Computed values

Formula & Space group & Case & Functional & Remark & Result \\
\hline
3C-carborundum & F$\bar{4}$3m, cubic & rhodium dopant on a silicon site, 3C polytype, charge -1, spin 1, about Cs symmetry, nucleus: C with 4 Si at 1.88 to 1.90 Å, 4.76 Å from the atom with the most spin, mean of 4 alike, the lower in isotropic coupling's size of 2 such & DD-PBE0 on HSE06 geometries & the ground state is unsure & isotropic ¹³C hyperfine coupling a 6.54 MHz; axial ¹³C hyperfine coupling b (A∥ = a + 2b) 0.36 MHz; net spin on the atom (in its Voronoi cell) 0.008 electrons \\
C & Fd-3m & Sn on C's site next to a vacancy of C, charge 0, spin 1, about D3d symmetry, nucleus: C with 3 C at 1.51 Å and 1 Sn at 2.09 Å, with the most spin, mean of 6 alike & HSE06 hybrid DFT & - & isotropic ¹³C hyperfine coupling a 40.2 MHz; axial ¹³C hyperfine coupling b (A∥ = a + 2b) 14.7 MHz; net spin on the atom (in its Voronoi cell) 0.247 electrons; net s spin on the atom (in its PAW sphere) 0.016 electrons; net p spin on the atom (in its PAW sphere) 0.160 electrons \\